1. hexagonal La<sub>2</sub>O<sub>3</sub>: GW (G0W0 from r2SCAN) computed band gap 5.68 eV; vs measured: band gap 6.0 eV
2. SrIrGe<sub>2</sub> (R-3m), +2.25% biaxial strain in the (0001) plane, other dimensions held: HSE06 computed band gap 0.00 eV
3. MgZnSn<sub>2</sub>As<sub>4</sub> (I-4): r2SCANh computed band gap 1.03 eV
4. Nb<sub>4</sub>AuC<sub>2</sub>S (P-6m2): HSE06 computed band gap 0.00 eV
5. LaLuCu<sub>2</sub>O<sub>2</sub>Te<sub>2</sub> (P4mm): TASK computed band gap 2.00 eV
6. CsBrF<sub>2</sub> (Pnnm): GW (G0W0 from HSE06) computed band gap 8.09 eV
7. BiInSb<sub>2</sub>Te<sub>6</sub> (Imm2): GGA-PBEsol computed band gap 0.00 eV
8. AlPO4 (Cmmm): r2SCAN0 computed band gap 6.56 eV; vs measured: AlPO4 (phase not stated): optical gap 8.1 eV